optB88-vdW predicts that Co5Fe6V (Cmmm, #65) (remark: doubtful) has a net spin moment of 1.9 μ_B/atom.
DFT-PBE gives Co2Mn3Pt5 (P2/m, #10) (applied [001]–[010] shear of +2.25%) a density of states within about 0.2 eV of the Fermi energy of 0.826 states/eV per atom, a spin polarization near EF of -18.19 %, a maximum site-projected spin moment of 3.632 μB, a strain energy of 1.720 meV atom⁻¹ and a shear stress τ of 1.719 GPa.
DFT-PBE gives rock-salt niobium monocarbide (Fm-3m, #225) ((001)-plane biaxial strain: -0.8%) a density of states within about 0.2 eV of the Fermi energy of 0.366 states/eV per atom, an average vF of 8.094 10⁵ m/s, a strain energy of 3.418 meV atom⁻¹ and an average in-plane stress (tensile positive) of -6.145 GPa.
DFT-PBE gives N3W2Zr (P3m1, #156) a calculated density of 10.66 g/cm³, a mean nearest-neighbour distance of 1.995 Å, a unit-cell parameter a of 3.120 Å, a length of lattice vector c of 18.50 Å and an average Zr-site bond length (4 nearest neighbors) of 2.112 Å.
DFT-PBEsol predicts that LaY3O6 (R3) (-1% biaxial strain in the (0001) plane) has a strain energy of 2.847 meV atom⁻¹ and an average in-plane stress (tensile positive) of -2.908 GPa.
DFT-PBEsol gives C2O6Sn (C2, #5) a lowest q = 0 optical phonon frequency ν_opt (minus sign if imaginary) of 83.76 cm^-1.
PET-OMAD-S (machine-learned potential) predicts that Ge2TaZr (Pmm2, #25) (uniaxial strain ∥ [010]: -0.8%) has a strain energy of -0.329 meV atom⁻¹ and a uniaxial stress σ (positive in tension) of -0.032 GPa.
HSEsol gives Al3BN6Y2 (Cm, #8) (at 6 GPa) a calculated smallest valence-to-conduction band gap at the same k-point of 3.325 eV.